Relaxed structures from a DFT study of HNMe2 adsorbed on fluorinated monoclinic ZrO2(001), with 7.5 bridging F per nm²

They can include metastable forms and reference structures, such as a clean host or a free molecule. Learned potentials proposed many of the starting structures, and made any amorphous part.

A slab (C2F16H7NO56Zr32), relaxed in r2SCAN+rVV10 with the first 28 atoms held:
114
Lattice="10.2553 0 0 0 10.4642 0 0 0 31" pbc="T T F"
F 4.083 1.177 5
F 9.21 1.177 5.001
F 4.082 6.41 5.001
F 9.21 6.41 5
O 4.286 3.775 5.25
O 9.414 3.775 5.249
O 4.287 9.007 5.25
O 9.413 9.007 5.25
F 1.43 0.992 5.605
F 6.557 0.99 5.606
F 1.429 6.222 5.605
F 6.558 6.223 5.606
Zr 3.063 4.962 6.159
Zr 8.192 4.962 6.159
Zr 3.063 10.194 6.159
Zr 8.191 10.194 6.16
Zr 0.015 2.413 6.381
Zr 5.142 2.413 6.381
Zr 0.015 7.645 6.381
Zr 5.143 7.645 6.382
O 1.687 3.578 6.772
O 6.816 3.578 6.772
O 1.687 8.81 6.772
O 6.815 8.811 6.773
O 3.662 1.249 7.48
O 8.789 1.249 7.48
O 3.662 6.481 7.479
O 8.79 6.48 7.48
O 4.07 3.918 7.794
O 9.201 3.919 7.793
O 4.068 9.153 7.801
O 9.203 9.151 7.796
O 0.894 1.598 8.281
O 6.016 1.603 8.283
O 0.892 6.832 8.276
O 6.019 6.834 8.278
Zr 2.494 2.801 8.704
Zr 7.622 2.798 8.7
Zr 2.487 8.038 8.709
Zr 7.622 8.033 8.701
Zr 4.764 0.23 9.137
Zr 9.904 0.224 9.14
Zr 4.763 5.462 9.131
Zr 9.891 5.461 9.129
O 1.284 4.242 9.493
O 6.412 4.243 9.489
O 1.293 9.476 9.513
O 6.421 9.487 9.482
O 3.195 1.334 10.097
O 8.328 1.332 10.089
O 3.195 6.57 10.087
O 8.325 6.564 10.083
O 3.65 3.88 10.387
O 8.776 3.882 10.381
O 3.657 9.123 10.405
O 8.787 9.113 10.387
O 0.435 0.967 11.001
O 5.554 0.96 10.999
O 0.439 6.21 10.977
O 5.554 6.196 10.98
Zr 2.088 4.988 11.338
Zr 7.208 4.988 11.332
Zr 7.214 10.216 11.335
Zr 2.109 10.234 11.38
Zr 4.339 2.412 11.785
Zr 9.473 2.418 11.766
Zr 4.351 7.658 11.775
Zr 9.499 7.657 11.767
O 6.006 8.789 12.141
O 0.822 3.616 12.179
O 5.966 3.598 12.181
O 0.858 8.838 12.196
O 2.757 1.325 12.715
O 7.875 1.302 12.694
O 2.762 6.54 12.69
O 7.917 6.528 12.68
O 3.189 3.981 12.976
O 8.323 3.973 12.975
O 3.221 9.22 13.034
O 8.341 9.208 12.984
O 5.115 1.694 13.742
O 10.219 1.687 13.72
O 0.023 6.897 13.718
O 5.162 6.856 13.688
Zr 6.857 7.987 14.046
Zr 1.683 2.796 14.073
Zr 6.83 2.799 14.061
Zr 1.717 8.041 14.088
Zr 8.883 0.263 14.326
Zr 3.774 5.498 14.309
Zr 8.921 5.487 14.316
Zr 3.78 0.302 14.472
F 5.44 9.371 14.729
F 5.46 4.279 14.828
F 0.286 9.489 14.837
F 0.323 4.266 14.861
O 7.69 6.649 15.243
O 2.567 6.679 15.248
O 2.392 1.424 15.262
O 7.609 1.407 15.255
F 2.809 4.011 15.463
F 7.925 3.997 15.459
F 2.731 9.249 15.522
F 7.879 9.249 15.47
H 5.87 0.633 16.291
H 4.861 2.783 16.477
N 4.884 0.673 16.562
H 4.888 9.098 17.106
C 4.643 1.986 17.183
H 3.59 2.065 17.448
C 4.647 10.063 17.546
H 3.595 10.066 17.827
H 5.263 2.114 18.076
H 5.26 10.218 18.439
